Simulation summary

rhombohedral KLiNb$_2$O$_6$ (R3) | SevenNet-0 (machine-learned potential) (remark: doubtful: the cell and its end members may not have kept one structure) | ΔH$_{mix}$ relative to LiNbO$_3$ (R-3) and KNbO$_3$ (R-3) 11.77 meV atom⁻¹